DFT results

- a-InGaZnO4 at a low density of 5.24 g/cm³, O atom (neighbours Zn at 1.98 Å (which has 4 O), Zn at 2.04 Å (4 O), In at 2.16 Å (4 O), In at 2.17 Å (5 O); 3.47 Å from the defect) at an O vacancy holding one H (charge -1; as H on metal; the missing O was bonded to 1 In, 1 Ga and 1 Zn; nearest metals Ga at 1.7 Å, Zn at 1.9 Å, Zn at 2.9 Å, In at 3.2 Å and In at 3.6 Å): HSE06 ΔSCF on r²SCAN geometries (remark: not checked against measurements; a learned potential made the glass; it may ionize in a larger cell; metals trap two of the electrons, and in HSE06 such forms are almost never as stable as charge +1; without the cell's charged background, about 0.2 eV higher per unit of positive charge) oxygen 1s core-level binding energy minus its mean value in the film without defects -1.12 eV